Task: estimate the PBEsol result for diffusive transport of tungsten along the Ir(111)/TiN(111) coincidence interface (TiN terminated by Ti) (matched at 16:13 surface cells, rotated by 13.9°, TiN strained by 0.8% and 0.8%) (remark: the same calculation in r2SCAN missed its lab check; an idealized interface; metastable, as the host can rebuild around the defect).
Answer: segregation energy from its most stable site in bulk Ir (negative if bound) 0.18 eV

Q: What does PBEsol give for nitrogen grain-boundary diffusion along the CSL Σ5 (210)[001] symmetric tilt boundary in face-centred cubic iridium (remark: the same calculation in r2SCAN missed its lab check)?
A: The segregation energy from its most stable site in bulk Ir (negative if bound) is -1.41 eV.

Q: What does RPBE give for N diffusion along the coherent interface of Ir(111) with Ru(0001) (matched at 1:1 surface cells, rotated by 0°, Ru strained by 0.5% and 0.5%) (remark: the same calculation in r2SCAN missed its lab check; an idealized interface)?
A: The segregation energy from its most stable site in bulk Ir (negative if bound) is -0.71 eV.